DFT results

compound	symmetry	system	theory	frequency below which heat is carried in 100 nm grains (50%) [cm-1]	frequency below which heat is carried in 100 nm grains (90%) [cm-1]
half-Heusler DyPtSb	-	600 K	r²SCAN	65	139
La2CoGaO6	R-3	at 300 K	r²SCAN+U	101	353
orthorhombic Sm2TiO5	-	600 K	r²SCAN	65	291
TbAl3(BO3)4	R32	at 600 K	r²SCAN	142	380
Sr2Ga2SiO7	P21	at 600 K	r²SCAN	51	217
orthorhombic Er2SiO4Se	Pbcm	300 K	r²SCAN	72	319
Li4Be3(AsO4)3Cl	P-43n	at 300 K	r²SCAN	71	147
monoclinic YBiS3	P2_1/m	600 K	r²SCAN+rVV10	42	125